Calculated properties

We ran GGA-PBEsol on Mo2CuAl9 in P312 (remark: doubtful) and found that its ρ(300 K) is 199.0 μΩ·cm. When Mg2Zn2TeS3 in Cm is calculated with GGA-PBEsol (remark: doubtful), the static relative permittivity is 8.7. We ran PET-OMAD-S (machine-learned potential) on W2RuPt in P4/mmm and found that its stiffness matrix element C44 is 196.8 GPa, its Hill-averaged Poisson ratio is 0.274, its longitudinal wave speed cL in a polycrystal is 5.289 km/s, its polycrystalline transverse sound velocity is 2.950 km/s and its Debye temperature from elastic wave velocities is 398.6 K. When BeHg3Te4 in I-42m is calculated with r2SCAN meta-GGA, the stiffness matrix element C33 is 58.68 GPa, the stiffness matrix element C44 is 24.91 GPa, the Hill-averaged Poisson ratio is 0.319, the longitudinal wave speed cL in a polycrystal is 3.060 km/s, the polycrystalline transverse sound velocity is 1.578 km/s and the Debye temperature from elastic wave velocities is 166.2 K.